With RPBE, we obtain for CGeLi4S6 [Cm] a calculated band gap of 1.28 eV.

With LDA (VWN), we obtain for ordered Si0.5Ge0.25Sn0.25 [R3m] (uniaxially strained by +0.8% along [1-100]) a calculated band gap of 0.00 eV.

Calculations on AlO6Y3 [R3] (uniaxially strained by -2.4% along [11-20]) with mBJ yield a calculated band gap of 6.18 eV.

With HSE06 hybrid DFT, we obtain for cubic perovskite potassium magnesium fluoride a calculated band gap of 9.18 eV.